As measured, Ni (Fm-3m) has an ordered moment of 0.6 μB (fcc, for Ni, 0 K, neutron diffraction). rVV10 gives nickel a spin magnetic moment of Ni of 0.66 μ_B.
When CaSi2O5 (C2/c) is measured, the bulk modulus is 178.2 GPa (titanite structure, A2/a, isothermal, high-pressure phase, K' fixed at 4, high-pressure X-ray diffraction). optB88-vdW predicts that titanite-type CaSi2O5 (space group C2/c) has a bulk elastic modulus of 169 GPa.